| compound | symmetry | case | method | remark | result | measured |
|---|---|---|---|---|---|---|
| CdAlSbS | R3m, rhombohedral | F-for-S substitution, Δμ at the growth limit of lowest defect ΔHf | r2SCAN+rVV10 with HSE06 band edges | - | formation energy (EF = Eg/2) 1.71 eV | - |
| Mn3IrGe | P213 | dilute As solute | DFT-r2SCAN | it replaces Ge; with a chemical potential of -0.21 eV for the replaced atom | impurity solution energy relative to its pure element 0.06 eV | - |
| rock-salt SnTe | - | isolated Ta solute atom | r2SCAN+rVV10 | it replaces Sn; with a chemical potential of -0.49 eV for the replaced atom | impurity solution energy relative to its pure element 1.64 eV | - |
| KNiCl3 | P6_3cm, hexagonal | (11-20) facet, KCl termination above 2 Cl | r2SCAN+U | - | half the trace of the surface stress tensor (tensile positive) 0.2 N/m | - |
| CuPtF6 | P-1, triclinic | - | DFT-r2SCAN | - | E_coh with spin-orbit coupling 3.46 eV per atom | - |
| AlN | P6_3mc, hexagonal | diffusion of Al-site Fe via Al vacancies, wurtzite, charge state -3, unpaired electrons: 5 | DFT-r2SCAN | - | migration barrier in the (0 0 1) plane 2.26 eV; highest transition state energy for dopant hopping 1.39 eV; upper-bound migration barrier for 3D percolation 2.59 eV | - |
| KSnPS4 | P2_1/c, monoclinic | Sb-for-Sn substitution, Δμ at the growth limit of lowest defect ΔHf | r2SCAN with HSE06 band edges | - | formation energy (EF = Eg/2) 0.52 eV | - |
| Ga3O3(PO4) | R3m, rhombohedral | Si-for-Ga substitution | r2SCAN with HSE06 band edges | - | (1+/0) defect level above the top of the valence band 5.37 eV; (1+/0) defect level below the bottom of the conduction band 0.06 eV | - |
| double perovskite Ba2MgMoO6 | - | H interstitial, Δμ at the growth limit of lowest defect ΔHf | r2SCAN with HSE06 band edges | further charges may be stable | formation energy (EF = Eg/2) 0.15 eV | - |
| VO(AsO4) | Pnma, orthorhombic | (101) facet, O termination above V | DFT-r2SCAN | - | surface energy γ 0.51 J/m2 | - |
| CuAlTe2 | I-42d | - | r2SCAN+rVV10 | - | formation energy relative to the convex hull 0.0 meV/atom; cohesive energy Ec 3.62 eV per atom; ρ 5.31 g/cm^3; formation energy with SOC -0.388 eV per atom | density 5.5 g/cm³ (chalcopyrite) |
| LuYO3 | C2, monoclinic | (11-1) facet, Lu2YO3 termination above LuO3, from the bulk band edges | DFT-HSE06 | - | ionization energy 5.94 eV | - |
| orthorhombic BaSi2 | Pnma | (001) surface, ending in Ba over 2 Si, from the bulk band edges | DFT-r2SCAN | - | ionization energy 3.07 eV | - |
| ZrNi2 | Fd-3m, cubic | neutral Ni vacancy, under nickel-rich conditions | DFT-r2SCAN | - | E_f (unrelaxed) 2.60 eV; change in total magnetic moment 0.0 Bohr magnetons | - |
| Cu2Al2SeS3 | C2, monoclinic | F-for-S substitution, 4c site (0.25, 0.27, 0.74) | DFT-HSE06 | - | (1+/1-) defect level above the top of the valence band 2.00 eV; (1+/1-) defect level below the bottom of the conduction band 0.85 eV | - |
| SnSe0.375Te0.625 | Pnma | random alloy | r2SCAN+rVV10 | - | ΔEf -0.34 eV per atom | - |